First-principles data

With r2SCAN, we obtain for Cl_O-doped TiO2 anatase (I41/amd) at 1.56% O-site occupancy (9.1×10^20 cm^-3) (neutral-dopant supercell, cell held at the pristine r2SCAN lattice, mirror-only site symmetry, spin-orbit coupling omitted) (remark: the same calculation in HSE06 missed its lab check; another form is close in energy, and other methods may prefer it) an optical effective mass m*_opt from rigidly filling the undoped host's conduction band with as many electrons of 0.878 m₀ and a rigid-band unscreened plasma energy of the pristine host at equal electron density of 1.20 eV.

With r2SCAN, we obtain for Ta_Ti-doped TiO2 anatase (I41/amd) at 1.56% Ti-site occupancy (4.6×10^20 cm^-3) (regularly spaced neutral dopants, constrained to the pristine r2SCAN cell, no SO coupling) (remark: the same calculation in HSE06 missed its lab check) an optical effective mass m*_opt from rigidly filling the undoped host's conduction band with as many electrons of 0.771 m₀ and a rigid-band unscreened plasma energy of the pristine host at equal electron density of 0.904 eV.